reconstructed bare β-Si₃N₄(0001), one impact of a neutral 25 eV Ar atom, θ = 0° from the surface normal, impact parameter b = 0.67 Å (N, depth 0.5 Å) and 1.64 Å (Si, depth 0.9 Å), T_slab = 0 K, depth = 0 at the topmost host atom, negative above by r²SCAN molecular dynamics (remark: one trajectory, not a mean) → increase in potential energy at t = 42 fs 10.65 eV, increase in potential energy at t = 55.1 fs 15.21 eV, increase in potential energy at t = 116.8 fs 15.76 eV, increase in potential energy at t = 167.3 fs 11.91 eV, increase in potential energy at t = 220.2 fs 6.36 eV, increase in potential energy at t = 253.4 fs 6.47 eV
interstitial O atom beneath the Ru(101̄0) surface, adsorbate density 14.4 O nm⁻² (10/cell), lowest-energy position of the weakest-bound atom for depths from 2.15 to 4.3 Å, remaining adsorbates on the surface by rev-vdW-DF2 → height h of O above the top atoms of the bare surface -2.93 angstrom, closest oxygen–ruthenium contact distance 1.91 angstrom, minimum separation between this O and the remaining O adatoms 4.88 angstrom, partial charge on O from Bader analysis -0.92 e
gas-phase adduct of Hf(OH)I₃ with H₂O preceding protonolysis to Hf(OH)₂I₂ and HI, singlet state by PBE0-D3(BJ)//ωB97X-D3(BJ) (remark: not checked against measurements) → enthalpy change from the free reactants at 298 K -62.9 kJ/mol
pristine anatase TiO₂(101), ordered monolayer of the carboxylic acid C9H18O2 (R-COOH → RCOO* + H*, R = octyl, H* on a surface anion), 3.45 molecules/nm², 2 per cell by rev-vdW-DF2 (remark: this kind of calculation missed its lab check; such changes were mostly too negative) → ΔΦ (vacuum level shift, no band bending) -1.24 eV
otherwise clean GaAs(001) with the α variant of the centred 4×4 reconstruction, reaction AsH3(g) + Cl* → AsH2* + HCl(g) (exchange with a surface group; the molecule's H atom bonds to the surface group's Cl atom, and the rest of the molecule stays on the surface) at a surface Ga atom, an adjacent As H-terminated, middle dimer in its block, cell 1.28 nm² by transition-state theory on RPBE//r²SCAN+rVV10 (remark: not checked against measurements; a lower path may exist; the barrier may be largely the molecule's release from another site) → lg(r/s⁻¹) per free surface site, gas → TS, 1 Torr, 400 °C -7.2, lg(r/s⁻¹) per free surface site, gas → TS, 1 Torr, 550 °C -5.3, lg(r/s⁻¹) per free surface site, gas → TS, 1 Torr, 700 °C -3.9
clean alpha-Al₂O₃ (0001), ordered monolayer of the phosphonic acid C7H9O3P (R-PO(OH)2 → RPO3H* + H*, R = benzyl, H* on a surface anion), 3.41 molecules/nm², 2 per cell by optB88-vdW on rev-vdW-DF2 geometries (remark: not checked against measurements; protons moved, so the layer isn't quite the equation's product; includes a rearrangement of the surface) → SAM formation energy per molecule vs the unfunctionalized surface and gas-phase precursor (negative if exothermic) -4.35 eV
InGaZnO₄ glass, reaction In-O + HBr → In-Br + H-O of one molecule with one In-O bond, at one 2.07 Å bond picked for a low product, with the attacked In bonded to 6 O, and the leaving O to 1 Ga and 2 In at angles of 98° and 159° to the bond, before the molecule comes by r²SCAN+rVV10 (remark: a learned potential made the glass) → Bader charge on the attacked In atom 1.93 e, Bader charge on the leaving O atom -1.29 e
gas-phase dissociative electron attachment e⁻ + Mg(NHMe)(NEtMe) → Mg(NHMe) + NEtMe⁻ by CCSD(T)//ωB97X-D3(BJ) (remark: not checked against measurements) → 0 K thermochemical threshold energy 2.42 eV
IrAl [Pm-3m], Ru migration by the vacancy mechanism, starting from Ru on Al's site and a vacancy of Al, whose lowest pair has Ru moved to Ir's site by DFT (r2SCAN) → net Bader charge of the Ru atom in the transition state -1.95 e, magnetic moment of Ru at the transition state 0 μ_B, V_rel (saddle point) 3.1 Å3, shortest Ru–Al separation in the transition-state geometry 2.29 angstrom, shortest Ru–Ir separation in the transition-state geometry 2.56 angstrom
Si dangling-bond defect of the Si_2O≡Si type near the interface of HfO₂ on Si(001), 0.4 Å into the Si from interface 1, the upper (001) face of Si against HfO2, total charge 0, reaction: Si-H + NH3 → Si-NH2 + H2 by r²SCAN + harmonic transition-state theory (remark: one path at one site in one model; the products have a lower arrangement; only H's modes are counted; no tunnelling; not checked against measurements) → reverse H/D kinetic isotope effect at 125 °C 0.9, reverse H/D kinetic isotope effect at 400 °C 1.3
HfSiO4 [I41/amd], Cu on Hf's site, charge 0, spin 3/2, about Cs symmetry, nucleus: O with 1 Si at 1.63 Å, 1 Cu at 1.99 Å and 1 Hf at 2.14 Å, 1.99 Å from the atom with the most spin, mean of 2 alike by hybrid DFT (HSE06) (remark: a lower, rearranged state exists; the ground state is unsure) → isotropic ¹⁷O HFCC -19.7 MHz, anisotropic ¹⁷O hyperfine coupling constant b (A∥ = a + 2b) -14.2 MHz, ¹⁷O quadrupolar coupling constant CQ 5.59 MHz, electric field gradient asymmetry parameter 0.59, spin density integrated over the atom's Voronoi cell 0.239 electrons, s-orbital spin population in the atom's PAW sphere 0.009 electrons
non-crystalline Ta₂O₅ carrying 4.7 OH per nm² of surface, surface Ta atom (bonded to 5 O, and to N of the adsorbate; 3.7 Å below the adsorbate-free surface's top heavy atom) beside intact adsorbed SiMe3(NMe2), surface coverage 0.79 nm⁻² by r²SCAN on r²SCAN+rVV10 geometries (remark: one small patch, and a learned potential made the glass; the surface is metastable, as it has a lower form; at best metastable, as a reacted form is lower) → Bader effective charge of tantalum in the ground state 2.92 e, atoms-in-molecules (AIM) charge on Ta with the core vacancy present and its charge counted 2.78 e
CdTe [F4̄3m], fully relaxed (110)[11̄0] shear deformation by DFT-PBEsol (remark: past the first instability in r2SCAN) → Cauchy shear stress at 49% shear strain 2.46 GPa, Cauchy shear stress at 52.5% shear strain 2.54 GPa, Cauchy shear stress at 56% shear strain 2.62 GPa, Cauchy shear stress at 59.5% shear strain 2.58 GPa, Cauchy shear stress at 63% shear strain 2.22 GPa
gaseous Zr(OH)3, name: trihydroxozirconium by G0W0@ωB97X-D3(BJ)//ωB97X-D3(BJ) (remark: not checked against measurements) → ionisation energy of occupied level 7, counted from the highest, degenerate levels grouped 36.1 eV, ionisation energy of occupied level 8, counted from the highest, degenerate levels grouped 37.2 eV
pristine Cu₂O(111), N atom (bonded to 2 C and Si) of intact adsorbed SiMe2(NMe2)2, surface coverage 0.81 nm⁻² by PBEsol ΔSCF on r²SCAN+rVV10 geometries (remark: its lab check passed, but had no case like this; another termination may be more stable; the surface is metastable, as it has a lower form) → binding energy Eb of the nitrogen 1s level with respect to the vacuum level of the surface without adsorbates (calibrated to one measured line) 404.09 eV
unfunctionalized (101̄0) face of ZnO in the wurtzite structure, N atom (in C6H14N; bonded to 2 C, and to 2 Zn of the surface) of the adsorbed product of the step SiH3* → SiH2* + H* (earlier: SiH3(NiPr2) dissociates at its bond to NiPr2), surface coverage 0.75 nm⁻² by r²SCAN ΔSCF on r²SCAN+rVV10 geometries (remark: its lab check passed, but had no case like this; the product may have lower forms) → binding energy Eb of the nitrogen 1s level with respect to the vacuum level of the surface without adsorbates (calibrated to one measured line) 402.57 eV